DFT results

titanium dibromide, 2D form / TASK / valence band maximum below the vacuum level: 4.34 eV
potassium calcium arsenide (KCaAs) (space group P4/nmm), (100) face, film 7.6 angstroms in thickness / HSE03 / valence band maximum below the vacuum level: 3.71 eV
calcium gold nitride (Ca2AuN) (space group Cmcm), (110) face, film 10.3 angstroms in thickness / LDA / valence band maximum below the vacuum level: 2.79 eV
lithium yttrium arsenide (Li3YAs2) (space group P-3m1), (10-10) face, film 10.9 angstroms in thickness / vdW-DF3-opt2 / valence band maximum below the vacuum level: 4.09 eV